Calculated properties

| compound | symmetry | case | functional | paramagnet's gap by DMFT [eV] | paramagnet's largest lasting local moment along one axis by DMFT [μB] | largest instantaneous local moment along one axis by DMFT [μB] |
|---|---|---|---|---|---|---|
| TiCoLi4O6 | P2/m, No. 10 | u: 7.1, double counting: following, kelvin: 600 | PBEsol+DMFT at 600 K with U = 7.1 eV, paramagnetic | 0.4 | 1.0 | 1.54 |